Computed values

Crystal  Space group  System  Method  Remark  Result  experiment
Ba6Ni5O15  R32  -  MS1  -  maximum spin magnetic moment on a single atom 1.656 Bohr magnetons  -
(110)-oriented tetragonal In4 Rh1 Sc5 surface  P4/mmm, tetragonal  8.9 Å thick film  r2SCAN  -  maximum spin magnetic moment on a single atom 0.382 Bohr magnetons  -
triclinic F12 Mn1 Ta2  P-1, triclinic  atomically thin sheet, N = 2 layers  r2SCAN+rVV10  -  maximum spin magnetic moment on a single atom 4.422 Bohr magnetons  -
hexagonal manganese(II) bromide  P63mc, hexagonal  -  LDA  -  maximum spin magnetic moment on a single atom 4.276 Bohr magnetons; E_MCA (positive: easy axis, negative: easy plane) 0.018 meV atom⁻¹; magnetocrystalline anisotropy constant K (K > 0 for an easy axis) 0.110 MJ/m³; μ_orb of the most magnetic element 0.018 Bohr magnetons  MnBr2 (trigonal, P-3m1): ordered moment = 5 μB (for Mn, 1.35 K)
cubic Cu1 Mn5 S8  F-43m, cubic  neutral native Cu interstitial, 28 atoms per supercell  HISS  -  maximum spin magnetic moment on a single atom 4.029 Bohr magnetons  -
orthorhombic Al12 Cd1 In11 N24  Amm2, orthorhombic  -  LDA  doubtful: the moment doesn't fit the electron count, so bands are partly filled on this k-mesh  maximum spin magnetic moment on a single atom 0.112 Bohr magnetons  -
rhombohedral Er1 O2 Rb1  R-3m, rhombohedral  -  r2SCAN+SOC  -  maximum spin magnetic moment on a single atom 2.833 Bohr magnetons  -
magnetite (iron(II,III) oxide)  -  -  HSE12  -  maximum spin magnetic moment on a single atom 4.084 Bohr magnetons  ordered moment = 3.6 μB (single crystal, for Fe, 298 K, B (octahedral) site, possibly 1.2% Ti, room temperature uncertain)
monoclinic Ga1 La2 Ni1 O6  C2/m, monoclinic  -  r2SCAN  -  maximum spin magnetic moment on a single atom 0.914 Bohr magnetons  -
cubic boron nitride  F-43m, cubic  Mn incorporated on the B sublattice, substituted fraction x = 1/27  r2SCAN  doubtful: differences from other cells or methods may come from unequal k-meshes, smearings or other settings  maximum spin magnetic moment on a single atom 3.062 Bohr magnetons  -
(110)-oriented tetragonal Co1 Ru1 Sc1 Zr1 surface  P4mm, tetragonal  9.0 Å thick film  PBEsol  doubtful  maximum spin magnetic moment on a single atom 0.000 Bohr magnetons  -
(100)-oriented orthorhombic Fe1 Li1 N1 surface  Pmn21, orthorhombic  4.3 Å thick film  LDA  doubtful  maximum spin magnetic moment on a single atom 2.120 Bohr magnetons  -